Calculated properties

Compound, Space group, System, Method, Remark, Result
Ag3AuZn, "C2/c, #15", -, PET-OMat-S (machine-learned potential), without LO-TO splitting, highest phonon wavenumber at q = 0 (without LO–TO splitting) 166 cm^-1
FeRhPd2, "P4/mmm, #123", parallel spin alignment, DFT-LDA, -, "near-Fermi-level density of states (DOS, window half-width ≈ 0.4 eV) 1.085 states/eV per atom; spin polarization near the Fermi level -16.02 %; maximum atom-resolved spin moment 3.155 Bohr magnetons"